Calculated properties

Compound  Case  Functional  Remark  Result
H-terminated Si(001)-(2×1)  reaction BCl3(g) + H* → BCl2* + HCl(g) (exchange with a surface group; the two bonds swap partners) at a surface Ge atom next to Si, 2.36 nm² slab cell  transition-state theory on rev-vdW-DF2//r2SCAN+rVV10  not checked against measurements  log rate (base 10, s⁻¹ per free site) with the gas at 1 Torr as the initial state, at 400 °C -5.7; log rate (base 10, s⁻¹ per free site) with the gas at 1 Torr as the initial state, at 600 °C -3.8; log rate (base 10, s⁻¹ per free site) with the gas at 1 Torr as the initial state, at 800 °C -2.6; log rate (base 10, s⁻¹ per free site) with the gas at 1 Torr as the initial state, at 1000 °C -1.7; log k (base 10, s⁻¹) referenced to the adsorbed state, T = 400 °C 3.1; log k (base 10, s⁻¹) referenced to the adsorbed state, T = 600 °C 5.3
amorphous HfO₂ with 6.7 F/nm²  ligand transfer F* + SiHCl(CH3)2 → H* + SiFCl(CH3)2, which hands H to a top Hf atom (originally bonded to 5 F and 1 O), lateral cell area of 1.19 nm²  r2SCAN+rVV10  this method missed its lab check on barriers; a higher saddle may lie on the way; one patch of a glass that a learned potential made; the barrier may be largely the molecule's release from another site; the surface is metastable, as it has a lower form  ΔE‡ relative to the adsorbed state 1.41 eV; transition-state energy relative to the separated reactants 0.39 eV; reverse activation energy from the adsorbed products 0.10 eV; overall barrier including desorption (largest rise from any state to a later one) 1.75 eV
gaseous NiCl2(thf)⁻  doublet, anion of: dichloro(tetrahydrofuran)nickel  ωB97X-D3(BJ)  -  net Hirshfeld charge on the Ni atom -0.04 e; q_Hirshfeld per Cl atom -0.47 e; Hirshfeld charge on the tetrahydrofuran ligand -0.03 e; integrated spin density on the Ni atom (Hirshfeld partitioning) 0.96; Hirshfeld spin population on each Cl atom 0.01; Hirshfeld spin population on the tetrahydrofuran ligand 0.02
IrF₆(a) → IrF₅(a) + F(a) on the Ir(211) facet  -  harmonic transition-state theory on RPBE//rev-vdW-DF2  -  log10(k_f/s⁻¹) at 200 °C 12.0; log10(k_f/s⁻¹) at 300 °C 12.1; log10(k_f/s⁻¹) at 400 °C 12.1; 300 °C reverse rate constant per site at unit coverages, log10(k/s⁻¹) 2.3; log10 of the reactive sticking coefficient at 300 °C 0.0